First-principles data

| Formula | Symmetry | System | Theory | Remark | Result |
|---|---|---|---|---|---|
| gas-phase DI channel e⁻ + SiCl2BrI → 2e⁻ + SiClBrI⁺ + Cl | - | - | PBE0-D3(BJ)//ωB97X-D3(BJ) | not checked against measurements | thermochemical threshold at 0 K 11.97 eV |
| clean Ru(0001) surface | - | reaction HfI4 → HfI3* + I* at a full inhibitor layer of (dimethylamino)trimethylsilane (bound by SiMe3(NMe2) → SiC5H14N* + ½ H2; 1.9 per nm²), 1.57 nm² supercell, gas pressure 10 Pa | transition-state theory on rev-vdW-DF2//r2SCAN+rVV10 | not checked against measurements; from a constrained structure, not a true saddle; other bonds change too; the inhibitors move aside, over an unknown barrier; the top may be a constrained point on the way into the layer; with estimated vibrations | log10(net TOF / s⁻¹) at 150 °C, without competing reactions 1.9; log10(net TOF / s⁻¹) at 250 °C, without competing reactions 1.4; log10(net TOF / s⁻¹) at 350 °C, without competing reactions 1.1 |
| reaction TaHF3(g) → TaF3(g) + H(g) | - | - | PBE0-D3(BJ)//ωB97X-D3(BJ) | not checked against measurements | energy required to break the bond at T = 0 K 2.63 eV |
| gas-phase reaction AlMeCl2 → AlMeCl + Cl | - | - | a collision-limit estimate on ωB97M-V//PBE0-D3(BJ) | not checked against measurements | upper limit of log10 k∞ (k∞ in s⁻¹) at 200 °C -38.5; upper limit of log10 k∞ (k∞ in s⁻¹) at 300 °C -28.8; upper limit of log10 k∞ (k∞ in s⁻¹) at 400 °C -22.0 |
| substitutional nitrogen impurity (N_O) in amorphous In-Ga-Zn-O of composition In:Ga:Zn = 1:3:2 | - | O site, original bond lengths Ga–O 1.85 Å, In–O 2.06 and 2.12 Å, Zn–O 2.47 Å | DD-PBE0 | a learned potential made the glass; not checked against measurements, and a related check on crystals missed; one site in one model | ΔE for filling V_O with ½N2 (q = 0 → -1, EF = E_CBM, negative if favorable) -0.24 eV; ΔE for filling V_O with ½N2 (q = +2 → -1, EF = E_CBM, negative if favorable) -2.41 eV |
| perovskite CaTiO3 | - | (111) film at +2% biaxial strain, space group Pc | HSE06 on r2SCAN+rVV10 geometries | not checked against measurements | computed Eg 4.10 eV |
| zinc-blende GeSi | F-43m | W on Si's site, ordered model, neutral, 2 unpaired electrons | HSE06 | from a small supercell, whose images affect the defect strongly | W self-force constant (same in all directions) 16.0 eV/Å² |
| unsupported (-201) thin film of β-phase (C2/m) Ga2O3 with a thickness of 8 cation layers | - | indices in the a, b, c = 12.2, 3.0, 5.8 Å setting, adsorbate-free | one-shot HSE06 on r2SCAN+rVV10 orbitals and geometries | this method missed its lab check; the k-mesh can miss a band edge | ionization energy (IE) from the bulk VBM to the mean vacuum level of the two faces 9.19 eV |
| reaction Ru(OH)* → Ru* + OH* on Ru/Si-terminated CsCl-type RuSi(110) | - | - | RPBE//rev-vdW-DF2 | the surface itself rearranges | ETS − EIS, with the adsorbed reactant as initial state 0.81 eV |
| amorphous form of InGaZnO4 | - | O atom (bonded to 2 Ga and 1 Zn; 3.72 Å from the defect) at an O vacancy holding one H (charge +1; as H on metal; the missing O was bonded to 2 Ga and 1 Zn; nearest metals Ga at 1.8 Å, Zn at 1.8 Å, Ga at 2.9 Å, Zn at 3.8 Å and Ga at 3.9 Å) | LAK on r2SCAN geometries | such values missed their lab check; a learned potential made the glass | ¹⁷O C_Q 4.52 MHz |
| the gas-phase reaction AlBrCl2 → AlBrCl + Cl | - | - | CCSD(T)//PBE0-D3(BJ) | not checked against measurements | reaction enthalpy ΔrH at T = 298 K 476.3 kJ/mol |
| AlCl → Al + Cl (gas phase) | - | - | CCSD(T)//ωB97X-D3(BJ) | not checked against measurements | energy required to break the bond at T = 0 K 5.17 eV |
| 4H-SiC | - | B-on-C substitution (BC), substitutional site 2a, coordination number 4 with Si ligands, mean bond length at the site 1.89 Å | DD-RSH-CAM | - | closest boron–silicon distance, charge state +1 1.93 Å; B dopant offset from the lattice site at q = +1 0.06 Å; closest boron–silicon distance, charge state 0 1.92 Å; B dopant offset from the lattice site at q = 0 0.05 Å |
| a free-standing (111) film of 5 cation layers cut from polar orthorhombic (Pca21) Hf0.5Zr0.5O2 | - | polar axis c, Hf and Zr in alternate planes, bare | r2SCAN+rVV10 | not checked against measurements; the k-mesh can miss a band edge | electron affinity of the P+ face measured from the bulk EC 1.81 eV; bulk-referenced electron affinity (negative polarization face) 3.71 eV |
| h-BN | P63/mmc | interstitial Ta atom (Ta_i) | DD-RSH-CAM | a lower state may be missing; spin-orbit coupling matters here, and is left out; less sure for a partly filled d or f shell; a charge may not be stable; this method missed its lab check | triple donor level (+2/+3) above Ev 0.14 eV; triple donor level (+2/+3) below Ec 6.59 eV |
| cubic In2O3 | - | Zn-on-In substitution (ZnIn), 24d site, 6-fold O coordination, mean distance 2.19 Å | G₀W₀@r2SCAN + r2SCAN relaxation energies | the host's gap may be too narrow; the carriers probably lie mostly on the host's atoms; not converged with the cell's size; not checked against measurements | double donor level (+1/+2) above Ev 0.12 eV; acceptor level (-1/0) above Ev 0.92 eV |
| amorphous Al2O3 with 7.2 OH per nm² | - | reaction Mo(cht)(CO)3 → Mo(cht)(CO)2* + CO (Mo(cht)(CO)3 = tricarbonyl(cycloheptatriene)molybdenum), 1.11 nm² cell, gas at 10 Pa | transition-state theory on rev-vdW-DF2//r2SCAN+rVV10 | this method missed its lab check on sticking probabilities; one patch of a glass that a learned potential made; the slab has a lower form | Arrhenius activation energy of the surface reaction starting from the adsorbed state at 250 °C 1.40 eV; log10 of the surface reaction rate constant relative to the adsorbed state, k in s⁻¹, T = 250 °C -0.7; log10(k_−1/s⁻¹) for the reverse step at 250 °C 6.8; log10 of the probability of reaction per gas-surface collision at 250 °C -11.2 |
| Si | - | interstitial Hf atom (Hf_i), charge 0, spin 1, about C3v symmetry, nucleus: Si with 4 Si at 2.34 to 2.46 Å and 1 Hf at 2.77 Å, 2.77 Å from the atom with the most spin, mean of 3 alike | HSE06 | the ground state is unsure; sensitive to the k-mesh; the isotropic part lacks core polarization | isotropic part of the ²⁹Si hyperfine tensor -2.28 MHz; anisotropic ²⁹Si hyperfine constant b (A∥ = a + 2b) -5.79 MHz |
| indium zinc oxide (amorphous, 1 In per 2 Zn) | - | In atom (with a share of the trapped electrons; neighbours O at 2.16, 2.16 and 2.28 Å; nearest metal Zn at 2.73 Å; 3.01 Å from the defect) at interstitial H (charge -1; as a hydroxyl; nearest metals In at 2.6 Å, Zn at 2.7 Å, In at 2.8 Å, Zn at 2.8 Å and Zn at 2.9 Å) | r²SCAN | a learned potential made the glass; metals trap two of the electrons, and in HSE06 such forms are almost never as stable as charge +1; includes a lasting rearrangement of the glass | Δns in the atomic sphere relative to the same atom without the defect 0.14 |
| clean W(110) surface | - | reaction Mo(NMe2)4 → Mo(NMe2)3* + NMe2* (Mo(NMe2)4 = tetrakis(dimethylamido)molybdenum) at a full inhibitor layer of bis(dimethylamino)dimethylsilane (bound by SiMe2(NMe2)2 → SiC4H12N* + C2H6N*; 1.3 per nm²), 1.48 nm² supercell, gas pressure 10 Pa | transition-state theory on optB88-vdW//r2SCAN+rVV10 | not checked against measurements; the inhibitors move aside, over an unknown barrier; with estimated vibrations | log10 of the surface reaction rate constant relative to the adsorbed state, k in s⁻¹, T = 250 °C -15.7 |
| a shorted capacitor of monoclinic (P21/c) Hf0.5Zr0.5O2 (001) between Si-ended CoSi2(001) electrodes | - | 8 cation planes thick, ordered alloy, clamped to the polar phase's lattice, twofold axis a along the polar phase's long axis, fluorite-type CoSi2 strained to fit the film, abrupt single-domain model | RPBE on r2SCAN+rVV10 geometries | the same calculation in HSE06 missed its lab check; the electrode is strained by up to 5.1% | interfacial EC − EF (top and bottom average) 0.67 eV; hole injection barrier averaged over the top and bottom electrodes 3.27 eV |
| gas-phase dissociative ionization e⁻ + Si(CH2tBu)Cl3 → Si(CH2tBu)Cl2 + Cl⁺ + 2 e⁻ | - | - | ωB97M-V//ωB97X-D3(BJ) | not checked against measurements | thermochemical threshold at 0 K 17.81 eV |
| amorphous SiO2 layer on beta-Ga2O3(010) | - | O atom (bonded to 2 Si at 1.61 Å with an angle of 127°; 6.2 Å into the amorphous SiO2 from the interface) in a stack | HSE06 ΔSCF | atoms' shifts narrowly missed their lab check; one small model of the interface; includes this model's interface dipole | O 1s core-level shift relative to the mean binding energy inside the β-Ga2O3 0.78 eV |
| gaseous NbF4(NCO) | - | - | PBE0-D3(BJ) | - | shortest Nb-F distance, centre to ligand 1.838 Å; r_max(Nb–F), central atom to ligand 1.866 Å; coordination bond length Nb-N, central atom to ligand 1.930 Å; intrinsic atomic orbital charge on the central Nb 2.10 e; Q_Bader of the central Nb 3.06 e |
| gaseous ZrCl3(OSiMe3)⁻ | - | doublet, anion of: trichloro(trimethylsiloxo)zirconium | ωB97X-D3(BJ) | - | energy of zero-point vibrations 3.226 eV |
| pair of neutral Ta and Pt atoms in vacuum | - | interaction energy as a fraction of the bare internuclear repulsion, lowest state identified | scalar-relativistic r2SCAN | not checked against measurements | screening function at an interatomic distance of 0.45 Å 0.0412; screening function at an interatomic distance of 0.5 Å 0.0322; screening function at an interatomic distance of 0.6 Å 0.0195; screening function at an interatomic distance of 0.7 Å 0.0124; screening function at an interatomic distance of 0.8 Å 0.00807; screening function at an interatomic distance of 0.9 Å 0.00530 |
| peroxide defect (q = +2) formed by hole self-trapping in amorphous In-Ga oxide with In:Ga = 1:2 | - | on atoms within a few Å of an O site at the VBM, initial O–Ga bond lengths 1.84, 1.88 and 1.96 Å | r²SCAN | a learned potential made the glass; not checked against measurements, and a related check on crystals missed; one site in one model | transition level (0/+2) below Ec 1.81 eV; transition level (0/+2) above Ev 0.18 eV |
| Al adatom on Al-terminated L10 TiAl(001) | - | non-reconstructed surface, lowest-γ termination | RPBE + transition-state theory with r2SCAN vibrations | the same calculation in r2SCAN missed its lab check on pure metals' adatoms | log10 of the defect diffusion coefficient in cm²/s at 300 °C -9.2; log₁₀ δD (surface mass transport, cm³/s, 100 °C, stoichiometric) -27.0; log₁₀ δD (surface mass transport, cm³/s, 300 °C, stoichiometric) -20.8; log₁₀ δD (surface mass transport, cm³/s, 400 °C, stoichiometric) -19.1 |
| fcc Ca | - | - | LAK | not checked against measurements | specific Sharvin conductance, (001) plane 0.550 ×10¹⁵ S/m²; specific Sharvin conductance, (110) plane 0.524 ×10¹⁵ S/m²; specific Sharvin conductance, (111) plane 0.520 ×10¹⁵ S/m²; average Sharvin conductance per unit area over all plane orientations 0.530 ×10¹⁵ S/m² |
| LiPd | P-6m2 | - | r²SCAN | not checked against measurements | ρ₀λ product along a (constant mean free path approximation) 8.96 ×10⁻¹⁶ Ω m²; resistivity–mean free path product for transport along c, constant-λ approximation 34.7 ×10⁻¹⁶ Ω m²; product of bulk resistivity and electron mean free path, averaged over current directions, with constant mean free path 11.9 ×10⁻¹⁶ Ω m² |
| Ge(100)-(2×1), with one H on each dimer atom | - | etch step (*Ge)2(*GeH)GeF + HF(g) + NH3(g) → (*Ge)(*GeH)GeF2 + *GeH + NH3(g) (HF breaking the Ge-Ge back bond, with NH3 as the proton's relay), 1.28 nm² cell | rev-vdW-DF2//r2SCAN+rVV10 | r2SCAN+rVV10 missed its lab check on barriers; a higher saddle may lie on the way; the saddle covers only a later part of the step; the saddle covers only part of the step | backward activation energy Ea,b (adsorbed products as reference) 0.49 eV |
| gas-phase dissociative electron attachment e⁻ + HfF2(NMe2) → HfF2 + NMe2⁻ | - | - | PBE0-D3(BJ)//ωB97X-D3(BJ) | not checked against measurements; the spin-orbit correction may lower a closed shell slightly too much | thermochemical threshold at 0 K 3.63 eV |